shorted FeCAP made of (001)-oriented Pca21 Hf0.5Zr0.5O2 and Nb(110) electrodes, 8 cation planes thick, ordered alloy, bcc Nb strained to fit the film, abrupt single-domain model, polarization counted from cubic fluorite, at the interface that the polarization points toward by r2SCAN+rVV10 (remark: not checked against measurements; the film reconstructed here) → number of contacts per unit area between film O and electrode Nb atoms 15.1 per nm², shortest contact distance between film O and electrode Nb atoms 2.09 Å, mean separation of film O and electrode Nb atoms in contact across the interface 2.27 Å, number of contacts per unit area between film Zr and electrode Nb atoms 16.4 per nm², shortest contact distance between film Zr and electrode Nb atoms 2.84 Å, mean separation of film Zr and electrode Nb atoms in contact across the interface 3.27 Å